First-principles data

4H-SiC, (F_{C} + V_{Si}) complex, 4H polytype, charge +1, spin 1, on the hexagonal site of Si and the quasi-cubic site of C, about Cs symmetry, nucleus: C with 4 Si at 1.88 to 1.90 Å, 2.98 Å from the atom with the most spin, mean of 4 alike | DD-PBE0 on HSE06 geometries | isotropic ¹³C hyperfine coupling constant: 6.37 MHz | anisotropic ¹³C HFC A_aniso (A∥ = A_iso + 2A_aniso): 1.64 MHz | spin-up minus spin-down electron count in the atom's Voronoi cell: 0.030 electrons
cubic diamond (C), (As_{C} + V_{C}) complex, charge +1, spin 1, about D3d symmetry, nucleus: C with 4 C at 1.54 to 1.56 Å, 1.54 Å from the atom with the most spin, mean of 6 alike | r2SCAN on HSE06 geometries (remark: in a test radical the isotropic part was over 25% off the all-electron value) | isotropic ¹³C hyperfine coupling constant: -3.33 MHz | anisotropic ¹³C HFC A_aniso (A∥ = A_iso + 2A_aniso): 0.52 MHz